Calculated properties

With vdW-DF-C09, we obtain for TiIr (Cmmm) a DOS near EF (about ±0.2 eV) of 0.768 states/eV per atom, an average vF of 3.709 10⁵ m/s, a VRH shear modulus G of 81.84 GPa, a Young's modulus E in the Hill approximation of 221.5 GPa, a ν_VRH of 0.353 and a longitudinal wave velocity of the polycrystalline aggregate of 5.151 km/s.
With LDA, we obtain for V₂Rh (Fd-3m) (on the lattice of Fe2Rh) a DOS near EF (about ±0.2 eV) of 0.432 states/eV per atom.
Calculations on CsF2 (I4/mmm) (+5.4% shear strain between [110] and [001]) with AM05 yield a DOS near EF (about ±0.2 eV) of 0.594 states/eV per atom and an average vF of 3.928 10⁵ m/s.
Calculations on Ca₂CuSi (Amm2) (on the lattice of Ca2IrSi) with PBEsol yield a DOS near EF (about ±0.2 eV) of 0.734 states/eV per atom, an average vF of 3.371 10⁵ m/s, a ħω_p (directional average) of 3.462 eV and a ⟨ρλ⟩ (orientational average) of 17.82 10⁻¹⁶ Ω m².
Calculations on SnFe₃Ge₂ (P6/mmm) (-1.5% uniaxial strain along [11-20], other dimensions held) with r2SCAN yield a DOS near EF (about ±0.2 eV) of 0.534 states/eV per atom, a degree of spin polarisation around EF of -3.43 %, a largest atomic spin magnetic moment of 2.366 Bohr magnetons, a strain energy Es of 2.411 meV atom⁻¹ and a uniaxial tensile stress (negative in compression) of -3.604 GPa.
With r2SCAN, we obtain for In₂Al₂PSb₃ (R3m) (-1% biaxial strain in the (0001) plane) a DOS near EF (about ±0.2 eV) of 0.032 states/eV per atom, a strain energy Es of 2.044 meV atom⁻¹ and a mean biaxial stress (tension positive) of -1.121 GPa.
With PBEsol, we obtain for TiCo₂Pt (P4/mmm) (-2.25% biaxial strain in the (001) plane, other dimensions held) (remark: doubtful: the cells may be in different spin or electronic states, so their differences needn't come from the stated change) a DOS near EF (about ±0.2 eV) of 0.813 states/eV per atom, an average vF of 3.112 10⁵ m/s, a largest atomic spin magnetic moment of 0.000 Bohr magnetons, a strain energy Es of 10.96 meV atom⁻¹ and a mean biaxial stress (tension positive) of -11.90 GPa.
With HSE06, we obtain for Y2NiZnSi2 (Pmm2) (at 5 GPa) a DOS near EF (about ±0.2 eV) of 0.411 states/eV per atom.
Calculations on gamma′-TiCo₃ (+1.2% biaxial strain in the (110) plane) with MS-B86bl (remark: doubtful) yield a DOS near EF (about ±0.2 eV) of 0.786 states/eV per atom, an average vF of 2.730 10⁵ m/s, a degree of spin polarisation around EF of -92.32 %, a largest atomic spin magnetic moment of 1.267 Bohr magnetons, a strain energy Es of 2.800 meV atom⁻¹ and a mean biaxial stress (tension positive) of 3.836 GPa.
With LDA, we obtain for Hf2ZrPt (P4/mmm) a DOS near EF (about ±0.2 eV) of 0.762 states/eV per atom and an average vF of 3.631 10⁵ m/s.
With LAK, we obtain for HfTi₂O (Cmmm) a DOS near EF (about ±0.2 eV) of 0.469 states/eV per atom and an average vF of 3.678 10⁵ m/s.
Calculations on CoPdAgIn (Pmmm) (+3% shear strain between [001] and [010]) with LDA (remark: doubtful: it relaxed to a cell whose proportions differ from the given one's by over 8%) yield a DOS near EF (about ±0.2 eV) of 0.929 states/eV per atom, an average vF of 2.193 10⁵ m/s, a degree of spin polarisation around EF of -71.27 %, a largest atomic spin magnetic moment of 0.922 Bohr magnetons, a strain energy Es of 2.399 meV atom⁻¹ and a τ_shear of 1.722 GPa.